## UMnO4 (space group No. 74)
r2SCAN+U and HSE06 results
static dielectric constant κ: 15.9

## ordered Hf0.5Zr0.5O2 (space group No. 2)
r²SCAN results
average linear CTE at 100 K: 2.2 10⁻⁶/K
average linear CTE at 200 K: 4.6 10⁻⁶/K
average linear CTE at 300 K: 5.9 10⁻⁶/K
average linear CTE at 400 K: 6.6 10⁻⁶/K
average linear CTE at 500 K: 7.0 10⁻⁶/K
average linear CTE at 700 K: 7.4 10⁻⁶/K

## Y3MoO6 (space group R-3)
r2SCAN+U and HSE06 results
ion-clamped dielectric constant: 3.91
lattice contribution to the permittivity ε_latt: 7.26
optical index n: 1.98
linear birefringence: 0.019
reflectance in the transparent region below the gap: 0.108
electronic dipole polarizability: 16.7 Å³ per formula unit

## ScAg3Y2S6 (space group No. 12)
r²SCAN results
ΔE_f: -1.48 eV atom⁻¹

## CaSO4 (space group P6422), at 600 K
r²SCAN results
phononic part of the thermal conductivity for heat flow along the crystallographic a axis: 1.3 W/m·K
LTC along the b-axis: 1.3 W/m·K
lattice thermal conductivity along the c axis: 1.9 W/m·K

## minyulite (KAl2(PO4)2(OH)·4H2O)
r²SCAN results
remark: signs depend on the cell's orientation
SHG coefficient d32: 0.53 pm/V
SHG coefficient d31: 0.34 pm/V
SHG coefficient d33: -0.09 pm/V

## InScAg2S4 (space group No. 82), at 300 K
r²SCAN results
median phonon mean free path for heat conduction: 17 nm
median group velocity of heat-carrying phonons: 1.4 km/s
median relaxation time of heat-carrying phonons: 11 ps

## Ga2NiTb (space group No. 63)
r²SCAN results
max. phonon frequency: 246 cm^-1
centroid of the phonon DOS: 148 cm^-1
Θ_D from the first moment of the phonon DOS: 284 K
max. phononic bandgap width: 0 cm^-1
ZPVE: 27.5 meV atom⁻¹
c_V(298 K): 0.266 kJ/(kg K)

## RhSiTe (space group P21/c)
HSE06 + spin-orbit coupling results
intrinsic Seebeck coefficient at 600 K: 158 μV/K
intrinsic Seebeck coefficient at 900 K: 127 μV/K

## wolframite-type TaGaO4, hole carriers
HSE06 + spin-orbit coupling results
thermopower at 300 K for a doping level of 1e+18 cm⁻³: 731 μV/K
thermopower at 300 K for a doping level of 1e+19 cm⁻³: 533 μV/K
thermopower at 300 K for a doping level of 1e+20 cm⁻³: 342 μV/K
thermopower at 300 K for a doping level of 1e+21 cm⁻³: 177 μV/K

## CoNiMg14O16 (space group No. 47), at 600 K
r2SCAN+U results
frequency below which phonons contribute 50% of κ_L in 100 nm grains: 164 cm^-1
frequency below which phonons contribute 90% of κ_L in 100 nm grains: 430 cm^-1

## Au2SnS3 (space group Cmc21)
HSE06 + spin-orbit coupling results
undoped conductivity σ along lattice vector a divided by scattering time τ at 900 K: 3.5e-05 ×10¹⁸ per Ω m s
intrinsic σ/τ along b at 900 K: 4.5e-05 ×10¹⁸ per Ω m s
undoped conductivity σ along lattice vector c divided by scattering time τ at 900 K: 5.5e-05 ×10¹⁸ per Ω m s

## LaAl3B4O12 (space group No. 155)
r²SCAN results
max. phonon frequency: 1472 cm^-1
highest zone-centre LO frequency: 1472 cm^-1
centroid of the phonon DOS: 575 cm^-1
Θ_D from the first moment of the phonon DOS: 1104 K
max. phononic bandgap width: 157 cm^-1
ZPVE: 107.0 meV atom⁻¹

## OsSbS (space group P21/c), at 600 K
r²SCAN results
phonon frequency below which 50% of the heat is carried: 74 cm^-1
phonon frequency below which 90% of the heat is carried: 136 cm^-1

## NiNb2Se2S4 (space group No. 12)
r2SCAN + spin-orbit coupling results
remark: The undoped crystal's own electrons and holes change the coefficient by 10 μV/K or more up to 10²¹ per cm³ at 300 K, up to 10²¹ at 600 K and up to 10²¹ at 900 K, and the second set's often at heavier doping and lower temperature too. Those values, of which some even have their sign reversed, hang on the overlap, and on giving electrons and holes the same relaxation time. r2SCAN can close a real gap. HSE06 gives these bands no gap
electrical conductivity divided by relaxation time (undoped, third-best conducting axis, 300 K): 1.7 ×10¹⁸ per Ω m s
electrical conductivity divided by relaxation time (undoped, third-best conducting axis, 600 K): 1.8 ×10¹⁸ per Ω m s
electrical conductivity divided by relaxation time (undoped, third-best conducting axis, 900 K): 2.0 ×10¹⁸ per Ω m s

## BaP3 (space group No. 12), at 600 K
r²SCAN results
lattice heat conductivity: 1.5 W/m·K
κ_lat without phonon-isotope scattering: 1.5 W/m·K
phonon thermal conductivity for a grain size of 100 nm: 1.2 W/m·K
lattice contribution to the thermal diffusivity: 0.91 mm²/s
volumetric specific heat at constant volume: 1.63 MJ/(m³ K)
heat-capacity-weighted anharmonic phonon linewidth as a percentage of frequency: 3.5

## monoclinic WY2O6
r²SCAN results
vibrational free energy at 50 K: 68 meV atom⁻¹
vibrational free energy at 100 K: 67 meV atom⁻¹
vibrational free energy at 200 K: 58 meV atom⁻¹
vibrational free energy at 298 K: 42 meV atom⁻¹
vibrational free energy at 600 K: -42 meV atom⁻¹
vibrational free energy at 1000 K: -208 meV atom⁻¹

## IrF3 (space group No. 167)
r²SCAN results
vibrational free energy at 50 K: 60 meV atom⁻¹
vibrational free energy at 100 K: 58 meV atom⁻¹
vibrational free energy at 200 K: 47 meV atom⁻¹
vibrational free energy at 298 K: 29 meV atom⁻¹
vibrational free energy at 600 K: -66 meV atom⁻¹
vibrational free energy at 1000 K: -247 meV atom⁻¹

## TaAgS3 (space group No. 63), hole carriers
HSE06 + spin-orbit coupling results
maximum PF/τ at 300 K: 4.0 ×10¹⁰ W/(m K² s)
maximum PF/τ at 600 K: 11 ×10¹⁰ W/(m K² s)
maximum PF/τ at 900 K: 20 ×10¹⁰ W/(m K² s)

## ZnFe(CO3)2 (space group P-1)
r2SCAN+U and HSE06 results
largest ω_LO among the polar modes: 1584 cm^-1

## In5As3S3 (space group Pmm2)
HSE06 + spin-orbit coupling results
intrinsic carrier concentration at 600 K: 9e+14 cm^-3
intrinsic carrier concentration at 900 K: 3.9e+16 cm^-3

## ordered Sc0.125Ga0.875N (space group No. 8)
r²SCAN results
longitudinal piezoelectric e constant maximised over direction: 0.92 C/m²
maximum longitudinal piezoelectric strain coefficient: 4.0 pC/N
highest shear-mode piezoelectric charge coefficient: 5.5 pC/N
absolute value of the hydrostatic piezoelectric charge coefficient: 0.2 pC/N
effective g_33 along the optimum direction: 37.9 mV m/N
largest squared thickness coupling factor: 2.5 %

## monoclinic MoO2 (space group P21/c)
r²SCAN results
λ: 0.22
partial λ of the lowest three phonon branches relative to λ_tot: 6 %
T_c: 0.00 K
anisotropic T_c: 0.00 K
γ (with electron-phonon mass enhancement): 1.3 mJ/(K² mol of formula units)
density of states at the Fermi level for both spins: 0.15 per eV per atom

## SnZnAs2 (space group No. 160)
HSE06 + spin-orbit coupling results
intrinsic Seebeck coefficient at 300 K: -36 μV/K
intrinsic Seebeck coefficient at 600 K: -47 μV/K
intrinsic Seebeck coefficient at 900 K: -71 μV/K